crystal; system; method; remark; ⁶⁷Zn quadrupole coupling C_Q (eQV_zz/h) [MHz]
a-InGaZnO4 at a low density of 5.53 g/cm³; Zn atom (bonded to 4 O at 1.89 to 2.03 Å), quenched sample no. 1, free of defects; r²SCAN with semicore states; "such values missed their lab check; a learned potential made the glass"; 21.6
amorphous In-Zn oxide (In:Zn = 1:3); "Zn atom (bonded to 4 O; 2.95 Å from the defect) at interstitial H (charge -1; as a hydroxyl; nearest metals Zn at 2.6 Å, In at 2.7 Å, In at 2.8 Å, Zn at 2.9 Å and Zn at 2.9 Å)"; HSE06 on r²SCAN geometries; "such values missed their lab check; a learned potential made the glass; it may ionize in a larger cell; metals trap two of the electrons, and in HSE06 such forms are almost never as stable as charge +1"; -29.7